Relaxed structures from a DFT study of these cases:
- bulk wurtzite Ga0.67Sc0.33N; ordered alloy with zigzag chains of the rarer cation, stress-free
- bulk CsCl-type RuAl; stress-free
- a shorted capacitor of wurtzite Ga0.67Sc0.33N (0001) between Ru-ended RuAl(001) electrodes; 8 cation planes thick, ordered alloy with zigzag chains of the rarer cation, CsCl-type RuAl strained to fit the film, single domain

They can include metastable forms, forms that only their symmetry keeps from distorting, and reference structures, such as a clean host or a free molecule. Many lattices were held, and may come from another functional. Learned potentials proposed many of the starting structures, and made any amorphous part.

A periodic stack of film and electrode (30 Al, 48 Ga, 72 N, 40 Ru and 24 Sc atoms), relaxed in r2SCAN+rVV10 with its third lattice vector free:
214
Lattice="5.7246 0 0 -2.8623 14.8743 0 1.3332 2.982 31.5609" pbc="T T T"
Ga 2.94 1.694 0
Ga 0.051 6.625 0.012
Ga 2.912 8.274 0.01
Ga 0.081 13.198 -0.001
N 2.943 1.739 1.932
N 0.108 3.178 1.943
N 2.971 11.715 1.944
N 0.082 13.155 1.932
N 2.772 4.946 2.03
N 0.105 6.742 1.956
N 2.969 8.155 1.957
N -0.089 9.947 2.039
N 2.829 14.886 2.106
Sc 4.836 4.959 2.423
Sc 1.975 9.934 2.429
Ga 4.793 1.686 2.584
Ga 1.926 3.276 2.58
Ga 1.938 6.641 2.567
Ga -0.925 8.253 2.574
Ga -0.935 11.619 2.581
Ga 1.934 13.211 2.579
Sc -0.878 14.884 2.602
N 4.71 1.761 4.532
N 1.863 3.198 4.527
N 1.873 6.715 4.515
N -0.989 8.176 4.521
N -1.002 11.694 4.527
N 1.847 13.136 4.527
N 4.886 4.962 4.59
N 2.02 9.928 4.601
N -0.855 14.885 4.709
Ga 0.024 3.29 5.139
Sc 2.847 4.963 5.068
Ga 0.033 6.641 5.124
Ga 2.894 8.245 5.127
Sc -0.02 9.929 5.072
Ga 2.881 11.607 5.135
Sc 2.817 14.885 5.125
Ga 2.889 1.698 5.195
Ga 0.024 13.195 5.186
N 2.953 1.764 7.142
N 0.092 3.213 7.1
N 0.1 6.716 7.082
N 2.961 8.166 7.084
N 2.949 11.687 7.092
N 0.088 13.135 7.131
N 2.805 4.965 7.2
N -0.062 9.926 7.211
N 2.791 14.887 7.253
Sc 1.987 9.918 7.649
Ga 1.926 3.301 7.74
Sc 4.845 4.973 7.665
Ga 1.934 6.646 7.718
Ga -0.929 8.233 7.714
Ga -0.943 11.603 7.726
Sc -0.892 14.886 7.706
Ga 4.794 1.703 7.759
Ga 1.925 13.198 7.752
N 4.722 1.767 9.717
N 1.858 3.236 9.696
N 1.874 6.707 9.678
N 4.735 8.162 9.674
N -1.017 11.674 9.676
N 1.848 13.128 9.708
N 4.879 4.978 9.786
N 2.02 9.908 9.767
N -0.879 14.887 9.859
Sc -0.021 9.923 10.232
Ga 2.873 1.709 10.32
Ga 0.021 3.312 10.325
Sc 2.855 4.974 10.294
Ga 0.041 6.645 10.314
Ga 2.898 8.236 10.3
Ga 2.875 11.584 10.305
Ga 0.002 13.184 10.322
Sc 2.802 14.88 10.315
N 2.936 1.782 12.269
N 5.807 3.266 12.274
N 0.119 6.717 12.275
N 2.969 8.175 12.254
N 2.926 11.629 12.25
N 0.056 13.108 12.271
N 2.843 4.971 12.439
N -0.056 9.934 12.356
N 2.764 14.876 12.495
Sc -0.874 14.884 12.823
Ga 4.766 1.76 12.896
Ga 1.916 3.3 12.911
Ga 1.961 6.661 12.917
Ga 4.808 8.256 12.875
Sc 1.962 9.886 12.893
Ga -0.973 11.582 12.898
Ga 1.888 13.118 12.894
Sc 4.871 5.01 12.957
N 4.674 1.866 14.836
N 4.769 8.212 14.812
N -1.095 11.662 14.845
N 1.788 12.997 14.835
N 1.81 3.218 14.851
N 1.926 6.726 14.872
N 1.968 9.823 15.037
N -0.868 14.881 14.965
N 4.903 5.082 15.133
Sc 2.725 14.859 15.171
Ga -0.034 13.161 15.438
Ga 2.854 1.715 15.454
Sc 2.811 4.945 15.472
Ga 0.119 6.783 15.527
Ga 2.979 8.217 15.545
Sc -0.076 9.972 15.514
Ga 5.731 3.334 15.55
Ga 2.821 11.507 15.563
N 2.596 14.815 17.202
N 2.88 1.718 17.411
N -0.022 13.117 17.401
N 5.729 3.291 17.506
N 2.789 4.802 17.533
N 0.277 7.083 17.469
N 2.789 11.441 17.523
N -0.138 10.054 17.598
Sc -1.097 14.863 17.664
Sc 4.808 5.282 17.88
Sc 1.787 9.33 17.997
Ga 1.845 13.117 17.975
Ga 1.877 16.511 17.977
Ga 4.52 8.465 18.057
Ga -1.095 11.702 18.144
Ga 1.843 3.156 18.165
Ga 1.782 6.174 18.463
N -1.238 14.881 19.748
Ru 5.987 4.277 19.947
Ru 3.102 4.453 19.927
Ru 0.195 7.414 19.927
Ru 3.198 7.48 19.944
Ru 0.148 10.385 19.878
Ru 3.074 10.589 19.904
Ru 0.219 13.39 19.952
Ru 0.236 16.361 19.977
Ru 3.116 13.437 20.096
Ru 3.15 16.365 20.113
Al 1.668 5.908 21.407
Al 4.562 5.889 21.426
Al 1.673 8.964 21.353
Al 4.486 2.996 21.53
Al 4.528 9.012 21.456
Al 1.603 11.858 21.466
Al 4.553 11.886 21.516
Al 1.633 14.89 21.537
Al 1.726 2.992 21.552
Al -1.161 14.887 21.727
Ru 3.1 7.44 22.903
Ru 0.253 7.456 22.893
Ru 3.109 4.5 23.001
Ru 5.977 4.471 22.982
Ru 0.248 10.393 22.985
Ru 3.08 10.413 22.971
Ru 0.25 13.37 23.024
Ru 3.076 13.354 23.017
Ru 0.251 16.379 23.067
Ru 3.088 16.392 23.058
Al 1.677 3.006 24.531
Al 4.531 3.016 24.53
Al 1.651 5.982 24.461
Al 4.561 5.988 24.453
Al 1.687 8.894 24.472
Al 4.518 8.894 24.455
Al 1.658 11.892 24.527
Al 4.538 11.897 24.501
Al -1.217 14.859 24.527
Al 1.691 14.861 24.524
Ru 3.108 4.538 25.998
Ru 5.961 4.49 26.024
Ru 0.241 7.447 26.019
Ru 3.105 7.41 26
Ru 0.235 10.364 25.984
Ru 3.112 10.423 25.989
Ru 0.239 13.415 26.026
Ru 0.242 16.328 26.012
Ru 3.097 16.373 26.047
Ru 3.098 13.377 26.056
Al 1.779 2.999 27.419
Al 4.444 2.995 27.427
Al 1.757 8.944 27.458
Al 4.454 8.91 27.487
Al 1.581 11.889 27.482
Al 4.621 11.871 27.461
Al 1.611 5.93 27.552
Al 4.594 5.949 27.578
Al 1.725 14.888 27.593
Al 4.476 14.906 27.56
Ru 5.983 4.188 29.036
Ru 3.085 7.248 28.998
Ru 0.216 13.571 29.011
Ru 3.131 16.666 29.033
Ru 0.296 7.79 29.116
Ru 0.248 10.268 29.065
Ru 3.117 10.556 29.057
Ru 3.139 13.024 29.108
Ru 3.119 4.412 29.21
Ru 0.249 16.423 29.21
N 3.15 6.086 30.747
N 0.291 14.769 30.748
N 3.336 2.987 30.904
N 3.181 9.752 30.911
N 0.316 11.111 30.901
N 6.067 4.731 30.97
N 3.209 16.124 30.968
N 0.496 7.909 31.24
N 3.353 12.95 31.241
Sc 4.159 7.948 31.41
Sc 1.298 12.912 31.423
Sc 1.351 2.991 31.516
Ga 1.383 6.229 31.547
Ga 4.248 14.626 31.547
